[r2SCAN] Ni₂RuW (P4/mmm): electronic density of states near the Fermi level (within about 0.2 eV) = 0.674 states/eV per atom, Drude ħω_p (rms average over x, y and z) = 4.314 eV, Drude plasma frequency for light polarized in the basal plane = 4.237 eV, c-axis unscreened plasma energy = 4.466 eV, directionally averaged resistivity–mean free path product = 11.13 10⁻¹⁶ Ω m², (ρλ)_ab = 10.60 10⁻¹⁶ Ω m²
[r2SCAN] HgPtTi (P4/nmm), under +2.4% shear between [100] and [001] (remark: without LO-TO splitting): highest optical phonon frequency at Γ = 258 cm^-1
[r2SCAN] K2SCl6 (Fm-3m): formation enthalpy = -1.2 eV/atom
[HSE06] Al₂NiTa (P4/mmm) (remark: without LO-TO splitting): highest optical phonon frequency at Γ = 355 cm^-1
[HSE06] MgTe (R3m), at p = 2 GPa: calculated band gap = 3.5 eV; vs expt.: MgTe (phase not stated) at ambient pressure: band gap = 3.49 eV
[r²SCAN+D3(BJ)] BiSb₃Se₆ (Pm): mean atomic volume = 28 Å³ per atom
[BLYP] ZnPd₂Y (Fm-3m): mean atomic volume = 19 Å³ per atom
[LDA] GaIn₃PSb₃ (Pm), under +4.5% shear between [001] and [010]: strain energy = 5.196 meV per atom, σ_shear = 1.234 GPa